Computed values

According to r²SCAN, oxygen-vacancy–hydrogen complex near the interface of an amorphous Al2O3 film on amorphous SiO2 (a-Al2O3 side of interface 1, d = 1.2 Å) (remark: one site in one model; a metastable level in HSE06; the passivant doesn't stay bonded at the defect; includes a wider rearrangement of the stack; its depth differs with its charge; the same calculation in HSE06 missed its lab check) has a +3/+2 CTL referenced to the VBM of amorphous Al2O3 of 2.97 eV.